crystal, theory, energy change from the start [eV]
"Si: the Si(001) surface with 3 Al and 1 O added, structure 6b50e9", PBEsol, -0.96
"HfO2: monoclinic HfO2 with 2 C and 1 N added, and 1 O removed, in charge state +1, structure 098eb8", PBEsol, -2.50
"Al2O3: α-Al2O3 with 1 C, 2 O and 2 H added, and 1 Al removed, in charge state −1, structure 4f4a2e", r²SCAN, -2.90
"Ge: the Ge(001) surface with 3 O and 1 P added, structure 3c8a07", PBEsol, -4.81
"SiO2: α-quartz with 1 F and 2 H added, in charge state −1, structure 55d7df", PBEsol, -0.56
"MoSe2: monolayer MoSe2 with 1 F, 2 Mo, 1 O and 2 H added, structure bd03e0", PBEsol, -0.61
"GaSb: GaSb with 2 Si added, and 1 Ga and 2 Sb removed, in charge state −2, structure 1a296e", PBEsol, -0.85
"BN: monolayer hexagonal BN with 2 B and 2 O added, and 1 N removed, structure a029f7", PBEsol, -3.24
"WS2: monolayer WS2 with 1 O and 2 H added, and 2 W removed, structure 11471d", PBEsol, 0.85
"InAs: InAs with 4 As added, in charge state +1, structure e393ae", PBEsol, 1.21
"SiC: 4H-SiC with 3 Si added and 2 C removed, structure f406a5", PBEsol, -1.18
"Ru: the Ru(0001) surface with 1 C, 2 N and 2 H added, structure d16dcc", PBEsol, -3.68
"GaN: the GaN(10−10) surface with 2 Cl and 1 H added, structure cf9947", r²SCAN, -0.76
"MgO: MgO with 2 B, 1 C and 2 O added, and 2 Mg removed, structure a8ca6b", PBEsol, -11.23
"Cu: the Cu(111) surface with 1 O and 1 Si added, structure 2f30c5", r²SCAN, 0.01
"GaAs: GaAs with 1 Te added and 3 As removed, in charge state −1, structure b6f9cf", PBEsol, -0.54